Simulation summary

monoclinic SnHgCu2Se3S (Cm)
functional: AM05
remark: doubtful: it includes the strain energy of another functional's geometry
energy of mixing ΔE_mix (reference states: Cu2HgSnSe4 and Cu2HgSnS4, both in space group I-42m): 1.834 meV atom⁻¹

MnMg2Cl6, 2D sheet
functional: vdW-DF
calculated widest gap in the density of states around EF: 2.087 eV
calculated electronic gap between occupied and empty levels: 2.087 eV

tetragonal SnNi6Hf (P4/mmm), Ga substitutional on Sn, substitution level 1/4
functional: r2SCAN meta-GGA
length of lattice vector a: 3.684 Å
lattice constant c: 7.296 Å
average nearest-neighbor distance at the 12-coordinate dopant site: 2.547 Å
atomic volume change ΔΩ/Ω0: -1.445 %

orthorhombic AuPdPtMg (Pmmm), Pb substitutional on Mg, substitution level 1/8
functional: r2SCAN meta-GGA
substitutional energy: 1.3 eV

CuAg3, (0001)-oriented film, approximately 9 Å thick, with Zn on the outermost Ag sites
functional: r2SCAN meta-GGA
electronic density of states near the Fermi level (within about 0.2 eV): 0.369 states/eV per atom

orthorhombic SnPb3S4 (Amm2), As substitutional on S (next to 3 Pb and 2 Sn), substitution level 1/12
functional: rev-vdW-DF2
remark: doubtful: the moment doesn't fit the electron count, so bands are partly filled on this k-mesh
total spin moment ms of the cell: 0.501 Bohr magnetons
max. atomic spin moment ms: 0.066 Bohr magnetons

orthorhombic AuScBaTe3 (Cmcm)
functional: r2SCAN meta-GGA
electron band mass: 0.79 m₀

hexagonal Pd3Pt3Ti2 (P6_3/mmc), neutral Pt on the Pd site, 48-atom simulation cell, with respect to the elemental phases
functional: GGA-PBEsol
ΔEf: -0.2 eV

monoclinic HgNaSe (C2/m), neutral Na on the Hg site, supercell size: 24 atoms
functional: HSE06 hybrid DFT
calculated electronic gap between occupied and empty levels: 0.964 eV
total spin moment ms of the cell: 1 Bohr magnetons
max. atomic spin moment ms: 0.325 Bohr magnetons

MgCd2SeTe2 (C2), neutral Mg vacancy, 24-atom cell, from the pure elements
functional: r2SCAN meta-GGA
remark: doubtful
ΔEf: 3.6 eV

monoclinic In8P4As3Sb (Cm), neutral In-site vacancy (site 6 of 8), supercell size: 32 atoms
functional: BLYP
calculated electronic gap between occupied and empty levels: 0.000 eV

tetragonal Co5GeSi4 (P4/m)
functional: BEEF-vdW
electronic density of states near the Fermi level (within about 0.2 eV): 0.661 states/eV per atom